Calculated properties

Within r²SCAN, HfRhGe (Pnma, no. 62) is found to have a net transport spin polarization along the majority-spin direction of 0.0 %, a ħω_p (minimum over directions) of 2.65 eV, an intraband plasma frequency maximised over crystal directions of 3.36 eV, a resistivity–MFP product of 16.9 10⁻¹⁶ Ω m², a best-axis resistivity scaling figure of merit ρ0 × λ of 14.2 10⁻¹⁶ Ω m² and a resistivity–mean free path product along the least favorable axis of 22.2 10⁻¹⁶ Ω m².